Task: estimate the r2SCAN+rVV10 result for the reaction Mo(NMe2)3* + H2 → MoH(NMe2)2* + HNMe2 on amorphous HfO2 substrate (OH density 6.7/nm²) after the tetrakis(dimethylamino)molybdenum precursor chemisorbs on O-H* and loses one ligand as dimethylamine to leave O-Mo(NMe2)3* (1.19 nm² periodic slab model) (remark: not checked against measurements; one patch of a glass that a learned potential made; the precursor's own reaction is doubtful).
Answer: activation barrier from the adsorbed state 0.70 eV, saddle-point energy relative to the isolated reactants 0.58 eV, energy change of reaction from isolated reactants to adsorbed products -0.22 eV, overall energy change of reaction from isolated reactants to isolated products 0.56 eV and desorption energy of the gaseous by-product 0.78 eV